## TiSiGe (Pm)
rSCAN results
remark: doubtful: it includes the strain energy of another functional's geometry
excess enthalpy over a mechanical mixture of Cmcm TiSi$_{2}$ and Cmcm TiGe$_{2}$: 23.33 meV/atom